First-principles data

Crystal	Symmetry	System	Theory	Result	experiment
anatase-type zirconia	-	-	rigid-ion Morse (force field)	GH 69.15 GPa; VRH-averaged elastic modulus E 186.1 GPa; c11 532.7 GPa; c12 77.25 GPa; c13 120.1 GPa; c33 227.9 GPa	ZrO2 (baddeleyite, P21/c): shear modulus 97 GPa; ZrO2 (phase not stated): Young's modulus 210 GPa (ceramic, sintered)
indium antimonide (InSb)	P3m1, #156	germanium substituting for indium (Ge_In), sublattice concentration 1/18	DFT-PBEsol	unit cell dimension a 4.607 angstrom; lattice constant c 7.511 angstrom; mean dopant-site bond length (CN = 4) 2.729 angstrom; volumetric strain based on volume per atom -0.540 %	-
Ta3NbBi4	C2, #5	-	DFT-PBE	average distance between Nb and its 6 nearest neighbours 2.888 angstrom; average distance between Ta and its 6 nearest neighbours 2.889 angstrom	-
Li2Mg4CoAu	R-3m	(11-20) surface, 11.3 Å film	DFT-r2SCAN	density of states N(E) averaged over approximately EF ± 0.2 eV 0.537 states/eV per atom	-
rutile VO2	P42/mnm	(100) surface, 11.5 Å film	DFT-PBE	electron work function 5.82 eV	VO2 (P21/c): work function 4.81 eV
AlIn3P4	P-43m, #215	-	DFT-r2SCAN	polycrystalline shear wave velocity 2.995 km/s; θD^el 343.1 K	-
MgCdSSe	R3m, #160	arsenic substituting for sulfur (As_S), sublattice concentration 1/7	DFT-PBEsol	unit cell dimension a 4.203 angstrom; lattice constant c 20.13 angstrom; mean dopant-site bond length (CN = 4) 2.613 angstrom; volumetric strain based on volume per atom 1.170 %	-
SnGeSSe	P21/m	sheet, 2 layers	HSE06@PBE	ionisation energy 4.94 eV	-